Calculated properties

At the DFT-PBEsol level, monoclinic YSbS3(010) surface (space group P21/m, No. 11) (6.1 Å thick layer) shows an EA of 4.49 eV.
According to r2SCAN+SOC, tetragonal RhPt3(100) surface (space group I4/mmm, No. 139) (5.8 Å thick layer) (remark: doubtful: it includes the strain energy of another functional's geometry) has a surface formation energy of 2.18 J m-2.
According to DFT-r2SCAN, aluminum-site chromium in Mn2AlB2 MAB phase (substituted fraction x = 1/5) has an electronic density of states near the Fermi level (within about 0.4 eV) of 0.441 states/eV per atom, a spin polarization near EF of 37.06 %, a total spin moment per cell of 7.982 μ_B and a highest spin magnetic moment among all atomic sites of 2.243 μ_B.
At the DFT-HSE06 level, the (010) surface of Lu2S2Te (space group Immm) (7.8 Å film) shows an average nearest-neighbour interatomic distance of 2.689 Å, a distance between the top and bottom atomic planes of the slab of 6.476 Å and a shortest interatomic distance of 2.557 Å.
According to DFT-PBEsol, monoclinic Ca2TiSiSe2O12 (space group C2, No. 5) has a heat of formation of -2.06 eV per atom.
At the DFT-r2SCAN level, monoclinic Au2Cu8Ge(110) surface (space group C2/m, No. 12) (9.6 Å thick layer) shows an average nearest-neighbour interatomic distance of 2.489 Å, a distance between the top and bottom atomic planes of the slab of 8.369 Å and a shortest interatomic distance of 2.413 Å.
At the DFT-HSE06 level, cubic Y6Al2O(111) surface (space group Fm-3m, No. 225) (5.5 Å thick layer) (remark: doubtful: it includes the strain energy of another functional's geometry) shows a surface formation energy of 1.08 J m-2.
According to DFT-PBEsol, the (010) surface of FeCo3Ge (space group Cmcm) (14.1 Å film) has an average nearest-neighbour interatomic distance of 2.371 Å, a distance between the top and bottom atomic planes of the slab of 12.49 Å and a shortest interatomic distance of 2.325 Å.
At the N12 level, monoclinic Hf2Ta2GaSi (space group C2, No. 5) shows an electronic density of states near the Fermi level (within about 0.4 eV) of 0.475 states/eV per atom and a ΔE_mix vs. Ima2 HfTaGa and Ima2 HfTaSi of -6.168 meV atom⁻¹.
According to DFT-PBEsol, hexagonal GaAl2C(10-10) surface (space group P63/mmc, No. 194) (13.2 Å thick layer) has a surface formation energy of 1.48 J m-2.
At the WC level, the (110) surface of Rb5Cl4I (space group I4/mmm) (10.1 Å film) shows an ionization potential (IP) of 5.29 eV.
According to PET-OMat-S (machine-learned potential), tetragonal Ir3Co4Pt (space group P4mm, No. 99) has a heat of formation of 0.07 eV per atom.